crystal	case	method	remark	transition level above valence band of monoclinic HfO2 (0/-1) [eV]
Mg on Hf's site near the interface of monoclinic HfO2(001) on amorphous SiO2	1.2 Å into the monoclinic HfO2 from interface 2, at a site bonded to 7 O	r²SCAN	one site in one model; involves a charge at which the stack's own anions bond to each other; the same calculation in HSE06 missed its lab check	0.72